formula & symmetry & functional & remark & result \\
\hline
CoSb2Te5 & P3 & r²SCAN+rVV10 & the magnetic order is undecided & total magnetic moment per atom 0.1 μB per atom \\
Mn2MoGeC & Cmcm & r2SCAN meta-GGA & - & formation enthalpy -0.1 eV/atom \\